Simulation summary

Pr₂ThS₅ (praseodymium thorium sulfide) (space group Pnma, no. 62) was studied in DFT-r2SCAN, where its rms displacement at 298 K (S, a) equals 0.092 Å, its rms displacement at 298 K (S, b) equals 0.088 Å and its rms displacement at 298 K (S, c) equals 0.087 Å. Within DFT-r2SCAN, NaSr3PdO6 (space group R-3c) is found to have a rms displacement at 298 K (Na, c) of 0.080 Å, a rms displacement at 298 K (Na, perpendicular to c) of 0.102 Å, a rms displacement at 298 K (Sr, c) of 0.079 Å, a rms displacement at 298 K (Sr, perpendicular to c) of 0.078 Å, a rms displacement at 298 K (Pd, c) of 0.058 Å and a rms displacement at 298 K (Pd, perpendicular to c) of 0.060 Å. Within DFT-r2SCAN, Ca₃AlAs₃ (calcium aluminum arsenide) (space group Pnma, no. 62) is found to have a rms displacement at 298 K (Ca, a) of 0.104 Å, a rms displacement at 298 K (Ca, b) of 0.099 Å, a rms displacement at 298 K (Ca, c) of 0.105 Å, a rms displacement at 298 K (Al, a) of 0.093 Å, a rms displacement at 298 K (Al, b) of 0.088 Å and a rms displacement at 298 K (Al, c) of 0.092 Å. K3VO3S (space group P21/m) was studied in DFT-r2SCAN, where its rms displacement at 298 K (O, a) equals 0.159 Å, its rms displacement at 298 K (O, b) equals 0.143 Å, its rms displacement at 298 K (O, c) equals 0.157 Å, its rms displacement at 298 K (S, a) equals 0.133 Å, its rms displacement at 298 K (S, b) equals 0.159 Å and its rms displacement at 298 K (S, c) equals 0.117 Å. Within r²SCAN+rVV10, Mg(AsF6)2 (space group P-1) is found to have a rms displacement at 298 K (F, a) of 0.130 Å, a rms displacement at 298 K (F, b) of 0.122 Å and a rms displacement at 298 K (F, c) of 0.134 Å. Within DFT-r2SCAN, Sc₂SeO₆ (space group P321, no. 150) is found to have a rms displacement at 298 K (Sc, c) of 0.067 Å, a rms displacement at 298 K (Sc, perpendicular to c) of 0.068 Å, a rms displacement at 298 K (Se, c) of 0.059 Å, a rms displacement at 298 K (Se, perpendicular to c) of 0.056 Å, a rms displacement at 298 K (O, c) of 0.080 Å and a rms displacement at 298 K (O, perpendicular to c) of 0.078 Å. In₂Se₅ (indium selenide) (space group I4/m, no. 87) was studied in r²SCAN+rVV10, where its rms displacement at 298 K (In, c) equals 0.094 Å, its rms displacement at 298 K (In, perpendicular to c) equals 0.148 Å, its rms displacement at 298 K (Se, c) equals 0.118 Å and its rms displacement at 298 K (Se, perpendicular to c) equals 0.126 Å. Within DFT-r2SCAN, LiMg₂ReN₄ (lithium magnesium rhenium nitride) (space group Pmn2₁, no. 31) is found to have a rms displacement at 298 K (Li, a) of 0.114 Å, a rms displacement at 298 K (Li, b) of 0.108 Å, a rms displacement at 298 K (Li, c) of 0.119 Å, a rms displacement at 298 K (Mg, a) of 0.077 Å, a rms displacement at 298 K (Mg, b) of 0.078 Å and a rms displacement at 298 K (Mg, c) of 0.089 Å. BaSrLaBiO₆ (space group Pc, no. 7) was studied in DFT-r2SCAN, where its rms displacement at 298 K (Ba, a) equals 0.094 Å, its rms displacement at 298 K (Ba, b) equals 0.092 Å, its rms displacement at 298 K (Ba, c) equals 0.096 Å, its rms displacement at 298 K (Sr, a) equals 0.082 Å, its rms displacement at 298 K (Sr, b) equals 0.077 Å and its rms displacement at 298 K (Sr, c) equals 0.086 Å. PrIr₂B₂ (praseodymium iridium boride) (space group Fddd, no. 70) was studied in DFT-r2SCAN, where its rms displacement at 298 K (Pr, a) equals 0.081 Å, its rms displacement at 298 K (Pr, b) equals 0.079 Å, its rms displacement at 298 K (Pr, c) equals 0.106 Å, its rms displacement at 298 K (Ir, a) equals 0.065 Å, its rms displacement at 298 K (Ir, b) equals 0.061 Å and its rms displacement at 298 K (Ir, c) equals 0.064 Å. WTeSe (space group C2/m) was studied in r²SCAN+rVV10, where its rms displacement at 298 K (W, a) equals 0.085 Å, its rms displacement at 298 K (W, b) equals 0.074 Å, its rms displacement at 298 K (W, c) equals 0.060 Å, its rms displacement at 298 K (Te, a) equals 0.089 Å, its rms displacement at 298 K (Te, b) equals 0.081 Å and its rms displacement at 298 K (Te, c) equals 0.073 Å. Within DFT-r2SCAN, Y₂MgIrO₆ (yttrium magnesium iridium oxide) (space group P2₁/c, no. 14) is found to have a rms displacement at 298 K (Y, a) of 0.073 Å, a rms displacement at 298 K (Y, b) of 0.062 Å, a rms displacement at 298 K (Y, c) of 0.077 Å, a rms displacement at 298 K (Mg, a) of 0.072 Å, a rms displacement at 298 K (Mg, b) of 0.068 Å and a rms displacement at 298 K (Mg, c) of 0.071 Å. MgHgSi₂P₄ (space group I4̄, no. 82) was studied in DFT-r2SCAN, where its rms displacement at 298 K (P, c) equals 0.092 Å and its rms displacement at 298 K (P, perpendicular to c) equals 0.086 Å. BaBiGaO4 (space group P21/m) was studied in DFT-r2SCAN, where its rms displacement at 298 K (Ga, a) equals 0.100 Å, its rms displacement at 298 K (Ga, b) equals 0.107 Å, its rms displacement at 298 K (Ga, c) equals 0.108 Å, its rms displacement at 298 K (O, a) equals 0.138 Å, its rms displacement at 298 K (O, b) equals 0.156 Å and its rms displacement at 298 K (O, c) equals 0.148 Å. LaAl3(BO3)4 (space group R32) was studied in DFT-r2SCAN, where its rms displacement at 298 K (La, c) equals 0.075 Å, its rms displacement at 298 K (La, perpendicular to c) equals 0.071 Å, its rms displacement at 298 K (Al, c) equals 0.063 Å, its rms displacement at 298 K (Al, perpendicular to c) equals 0.059 Å, its rms displacement at 298 K (B, c) equals 0.072 Å and its rms displacement at 298 K (B, perpendicular to c) equals 0.060 Å. Cr2VSe4 (space group C2/m) was studied in DFT-r2SCAN, where its rms displacement at 298 K (Cr, a) equals 0.081 Å, its rms displacement at 298 K (Cr, b) equals 0.080 Å, its rms displacement at 298 K (Cr, c) equals 0.078 Å, its rms displacement at 298 K (V, a) equals 0.081 Å, its rms displacement at 298 K (V, b) equals 0.085 Å and its rms displacement at 298 K (V, c) equals 0.081 Å. SrAl₂GeO₆ (space group C2/c, no. 15) was studied in DFT-r2SCAN, where its rms displacement at 298 K (Ge, a) equals 0.091 Å, its rms displacement at 298 K (Ge, b) equals 0.083 Å, its rms displacement at 298 K (Ge, c) equals 0.077 Å, its rms displacement at 298 K (O, a) equals 0.107 Å, its rms displacement at 298 K (O, b) equals 0.113 Å and its rms displacement at 298 K (O, c) equals 0.094 Å. Within DFT-r2SCAN, CaSbAsO₆ (space group P3̄1c, no. 163) is found to have a rms displacement at 298 K (Ca, c) of 0.073 Å, a rms displacement at 298 K (Ca, perpendicular to c) of 0.085 Å, a rms displacement at 298 K (Sb, c) of 0.074 Å, a rms displacement at 298 K (Sb, perpendicular to c) of 0.055 Å, a rms displacement at 298 K (As, c) of 0.071 Å and a rms displacement at 298 K (As, perpendicular to c) of 0.056 Å. Within DFT-r2SCAN, Sr₂SnSe₃F₂ (space group Pnma, no. 62) is found to have a rms displacement at 298 K (Se, a) of 0.107 Å, a rms displacement at 298 K (Se, b) of 0.131 Å, a rms displacement at 298 K (Se, c) of 0.108 Å, a rms displacement at 298 K (F, a) of 0.113 Å, a rms displacement at 298 K (F, b) of 0.108 Å and a rms displacement at 298 K (F, c) of 0.111 Å. K₂TiO₃ (potassium titanium oxide) (space group Cmcm, no. 63) was studied in DFT-r2SCAN, where its rms displacement at 298 K (K, a) equals 0.123 Å, its rms displacement at 298 K (K, b) equals 0.118 Å, its rms displacement at 298 K (K, c) equals 0.150 Å, its rms displacement at 298 K (Ti, a) equals 0.094 Å, its rms displacement at 298 K (Ti, b) equals 0.082 Å and its rms displacement at 298 K (Ti, c) equals 0.074 Å. Within DFT-r2SCAN, CdBeSe₂ (cadmium beryllium selenide) (space group Pna2₁, no. 33) is found to have a rms displacement at 298 K (Cd, a) of 0.121 Å, a rms displacement at 298 K (Cd, b) of 0.116 Å, a rms displacement at 298 K (Cd, c) of 0.117 Å, a rms displacement at 298 K (Be, a) of 0.106 Å, a rms displacement at 298 K (Be, b) of 0.105 Å and a rms displacement at 298 K (Be, c) of 0.104 Å. Sc4AsTe3 (space group Cmmm) was studied in DFT-r2SCAN, where its rms displacement at 298 K (Te, a) equals 0.090 Å, its rms displacement at 298 K (Te, b) equals 0.090 Å and its rms displacement at 298 K (Te, c) equals 0.090 Å. AgAuS₂ (silver gold sulfide) (space group C2/m, no. 12) was studied in r²SCAN+rVV10, where its rms displacement at 298 K (S, a) equals 0.141 Å, its rms displacement at 298 K (S, b) equals 0.102 Å and its rms displacement at 298 K (S, c) equals 0.122 Å. Within DFT-r2SCAN, Zr₂Ru₃Sb₂ (zirconium ruthenium antimonide) (space group R3m, no. 160) is found to have a rms displacement at 298 K (Zr, c) of 0.060 Å, a rms displacement at 298 K (Zr, perpendicular to c) of 0.060 Å, a rms displacement at 298 K (Ru, c) of 0.059 Å, a rms displacement at 298 K (Ru, perpendicular to c) of 0.058 Å, a rms displacement at 298 K (Sb, c) of 0.062 Å and a rms displacement at 298 K (Sb, perpendicular to c) of 0.060 Å.